an As dangling bond (backed by two Ga and one In) with added Cl near the interface of Al2O3 on In0.5Ga0.5As(110) (0.6 Å into the In0.5Ga0.5As from interface 1, the upper (110) face of In0.5Ga0.5As against Al2O3) was studied in HSE06 hybrid DFT (remark: one site in one model; shallow levels aren't counted; a lower structure may be missing; the passivant doesn't stay bonded at the defect; the defect moves or rebonds away from this site; its depth differs with its charge), where its equilibrium charge state with EF = E_VBM of In0.5Ga0.5As equals 0.00 e and its stable charge state for the Fermi level at the In0.5Ga0.5As conduction band minimum equals -2 e.